{"formula": "ditantalum silicide", "sg": "I4/mcm", "case": "+1.2% (110) biaxial strain", "xc": "HSE06", "density of states within about 0.2 eV of the Fermi level [states/eV per atom]": 0.388, "energy relative to the unstrained cell [meV/atom]": 6.161, "mean in-plane stress, positive in tension [GPa]": 4.860}
{"formula": "rock salt cesium fluoride", "sg": "Fm3̄m", "xc": "rSCAN", "mean electron mass [electron masses]": 0.42}
{"formula": "titanium monotelluride", "sg": "I4₁md", "xc": "LDA", "remark": "without LO-TO splitting", "top optical phonon [cm⁻¹]": 267}
{"formula": "HgCdSe2", "sg": "R3m", "xc": "HISS+SOC", "calculated smallest direct gap [eV]": 0.692}
{"formula": "As1 S2", "sg": "C2", "xc": "DSH", "calculated smallest direct gap [eV]": 2.756}
{"formula": "C3 Si2 Ti1", "sg": "P3m1", "xc": "GW (G0W0@HSE06)", "calculated band gap [eV]": 2.09}
{"formula": "Au1 In1 Sn1", "sg": "R3̄m", "xc": "PBEsol", "remark": "without LO-TO splitting", "top optical phonon [cm⁻¹]": 129}
{"formula": "O4 Sb1 Y1", "sg": "Cmmm", "xc": "r2SCAN", "volume [Å³ per atom]": 13.3}
{"formula": "Al3 As2 P1", "sg": "Imm2", "xc": "r2SCAN", "calculated smallest direct gap [eV]": 1.936}
{"formula": "HfZr2VN4", "sg": "I4/mmm", "xc": "PET-OMat-S (machine-learned potential)", "remark": "not the ground state; without LO-TO splitting", "top optical phonon [cm⁻¹]": 552}
{"formula": "Ir1 Ti1", "sg": "Cmmm", "case": "+0.75% (001) biaxial strain", "xc": "r2SCAN", "calculated band gap [eV]": 0.00, "experiment": "unstrained Ir1 Ti1 (phase not stated): band gap 0 eV (a metal, no gap)"}
{"formula": "I6 In2 La1 Na1", "sg": "R3", "xc": "PBEsol", "remark": "doubtful", "mean electron mass [electron masses]": 2.56}
{"formula": "Hg1 Pb1 S1", "sg": "Pmn2₁", "xc": "HLE16", "calculated smallest direct gap [eV]": 1.948}
{"formula": "Al4 As1 Sb3", "sg": "P4̄3m", "xc": "HSE06", "calculated band gap [eV]": 1.41}
{"formula": "Cd1 O4 Zn3", "sg": "P4̄m2", "case": "under uniaxial strain of -0.5% in the [001] direction", "xc": "HSE06", "lattice constant a [Å]": 3.312, "lattice constant c [Å]": 9.406, "density [g/cm³]": 5.994, "mean distance to the nearest neighbour [Å]": 2.010, "shortest distance from Zn to its first shell of neighbours [Å]": 1.986, "longest distance from Zn to its first shell of neighbours [Å]": 1.988}
{"formula": "C2 Hf3 N1", "sg": "P3̄m1", "case": "sheared by +3.6% between the [0001] and [11̄00] axes", "xc": "PBEsol", "remark": "without LO-TO splitting", "top optical phonon [cm⁻¹]": 669}
{"formula": "As1 Bi1 Lu2 O8", "sg": "C2", "case": "-1.2% (001) biaxial strain", "xc": "r2SCAN", "remark": "without LO-TO splitting", "top optical phonon [cm⁻¹]": 802}
{"formula": "Fe1 In1 Rh2", "sg": "P4/mmm", "case": "under an applied pressure of 9 GPa", "xc": "r2SCAN", "remark": "without LO-TO splitting", "top optical phonon [cm⁻¹]": 264}
{"formula": "B1 In1 N4 Sc2", "sg": "R3m", "xc": "PBEsol", "hole mass (harmonic mean over directions) [m_e]": 0.579}
{"formula": "Ag1 Ga1", "sg": "R3̄m", "xc": "PBEsol", "resistivity from phonons at 300 K (in the basal plane) [μΩ cm]": 8.039, "resistivity from phonons at 300 K (along c) [μΩ cm]": 10.95, "electron-phonon coupling constant λ": 0.668, "electrons' mean free path at 300 K [nm]": 8.688}
{"formula": "Al1 Mg1 Rh1 Zr1", "sg": "F4̄3m", "xc": "TASK", "calculated smallest direct gap [eV]": 1.707}
{"formula": "Ag1 Ga1 Hf1", "sg": "P6̄m2", "xc": "PBEsol", "calculated band gap [eV]": 0.00}
{"formula": "Au2 Ga1 Lu1 S4", "sg": "I4̄", "xc": "PET-OMat-S (machine-learned potential)", "lowest optical phonon at the zone centre (negative if imaginary) [cm⁻¹]": -42.12}
{"formula": "Ag2 Au2 Se1 Te1", "sg": "Cmm2", "xc": "rVV10", "energy of formation [eV per atom]": -0.01}